Calculated properties

crystal	space group	theory	remark	net magnetization [μ_B/atom]
orthorhombic Ca<sub>2</sub>YNiGa<sub>3</sub> intermetallic	Imm2	DFT (PBEsol)	-	0.00
LiBa2Mg2Al5N8	P42/m	HSE06 hybrid DFT	-	0.00
monoclinic copper niobium oxide CuNbO<sub>3</sub>	C2/m	r2SCAN+U+rVV10	-	0.00
monoclinic C2 Hf7 K1 N8 Nb1	Pm	r2SCAN meta-GGA	-	0.00
Cs2NiTe3	Cmcm	r2SCAN+rVV10	-	0.00
NaTbS2	Fd-3m	r2SCAN meta-GGA	4f moments left out	0.00
tetragonal As1 Cs1 Ge2 Rh4	P4/nmm	r2SCAN meta-GGA	-	0.00
orthorhombic potassium zirconium sulfide KZr<sub>14</sub>S<sub>12</sub>	Cmmm	r2SCAN meta-GGA	-	0.00
monoclinic sodium copper chloride Na<sub>4</sub>CuCl<sub>5</sub>	C2/m	r2SCANh	-	0.00
rhombohedral As2 Cd2 S5 Sr6	R-3m	r2SCAN+rVV10	-	0.00
hexagonal NiAu<sub>2</sub>Pb<sub>3</sub>Bi<sub>3</sub> intermetallic	P-62m	r2SCAN meta-GGA	-	0.00
K4Sn3GeO6	R3	r2SCAN+rVV10	-	0.00
rhombohedral Ag3 Ca1 Hf1 O12 Ta3	R3c	r2SCAN meta-GGA	-	0.00
tetragonal Er<sub>5</sub>Os<sub>3</sub>Ag<sub>2</sub> intermetallic	P4/mmm	r2SCAN meta-GGA	4f moments left out	0.00
orthorhombic Sc<sub>6</sub>Pd<sub>6</sub>CuAl<sub>16</sub> intermetallic	Immm	r2SCAN meta-GGA	the magnetic order is undecided	0.11
pyrite-type RuS<sub>2</sub>	Pa-3	rev-vdW-DF2	-	0.00
tetragonal Lu<sub>3</sub>Co<sub>34</sub>Ga<sub>33</sub> intermetallic	P4/m	r2SCAN meta-GGA	the magnetic order is undecided	0.00
hexagonal molybdenum oxide MoO<sub>3</sub>	P6<sub>3</sub>/m	r2SCAN+U	-	0.00
rhombohedral P1 Sb7	R3m	r2SCAN+D4	-	0.00
tetragonal strontium magnesium silicide SrMgSi	P4/nmm	vdW-DF-cx	-	0.00
tetragonal Hf1 O1 Si1	P4/nmm	r2SCAN meta-GGA	-	0.00
cubic As7 In8 P1	F-43m	r2SCAN+rVV10	-	0.00
monoclinic Cu2 Se3 Si1	Cc	r2SCAN meta-GGA	-	0.00
monoclinic Cl6 In1 K1 Na1 Rb1	P2<sub>1</sub>	HSEsol	-	0.00